Formula  System  Theory  Remark  Out-of-plane electric field in the film (negative if it opposes the polarization) [MV/cm]
tetragonal BaTiO3(001) thin film (space group P4mm) with gold (001) top and bottom electrodes shorted together  monodomain ferroelectric of 16 cation planes, TiO2 facing the bottom electrode and BaO the top, fcc Au epitaxially strained to it, atomically sharp interfaces, up-polarized after the down state reversed spontaneously  PBEsol on r2SCAN+rVV10 geometries  not checked against measurements; sensitive to the k-mesh; a band edge is near the Fermi level in r2SCAN+rVV10, so carriers may spill into the film  0.6